First-principles data

GaTi3 (Pm-3n, No. 223) by AM05 → energy of formation -0.36 eV/atom
ordered Mg0.5Zn0.5Sr (P4/mmm, No. 123) by MACE-MPA-0 (machine-learned potential) → volume 33.3 Å³/atom
La2ScY (I-4m2, No. 119) by DFT (PBEsol) (remark: without LO-TO splitting) → top optical phonon 141 cm-1
Ba2AuP (R3m) by MS2 (remark: doubtful: it includes the strain energy of another functional's geometry) → energy of formation -0.85 eV/atom
Ti3V3C5N (P4/mmm) by DFT (PBEsol) → energy of formation -0.85 eV/atom
ordered PtSe1.5Te0.5 (P3m1, No. 156), ε_[1-100] = -1%, uniaxial by DFT-LDA → density of states within about 0.2 eV of the Fermi level 0.313 states/eV per atom
STeW (F-43m, No. 216), same cell size and shape as SnSTe by PET-OMAD-S (machine-learned potential) → lowest optical phonon at the zone centre (negative if imaginary) 69.49 cm⁻¹
S2Sb (C2/m, No. 12), -0.5% biaxial strain parallel to (001) by DFT-LDA → volume 21.7 Å³/atom